Calculated properties

[r2SCAN+rVV10] Si0.5Ge0.5(100)-(2×1) slab whose dimer atoms each carry one H, Cl atom (in Cl3Ga; bonded to Ga, and to Si of the surface) of reacted GaCl3 (inserted into a surface Ge-Si bond), coverage 0.82 per nm² (remark: one random arrangement of the alloy; other products may be lower): bond distance R(Cl–Ga) = 2.57 Å, r(Cl_ads–Si_surf) = 2.13 Å, vertical offset Δz from the highest non-H atom of the pre-adsorption surface = 1.9 Å
[r2SCAN+rVV10] GaN(10-10), with one F on each top Ga and one H on each top N, Cl atom (bonded to Ga of the surface; accepting an H bond from N) of reacted SiMe3Cl (split into C3H9FSi (with F from the slab, with no bond to the surface) and Cl (on Ga)), coverage 1.01 per nm² (remark: other products may be lower): r(Cl_ads–Ga_surf) = 2.16 Å, acceptor···H separation in the H bond accepted from N–H = 2.60 Å, vertical offset Δz from the highest non-H atom of the pre-adsorption surface = 0.5 Å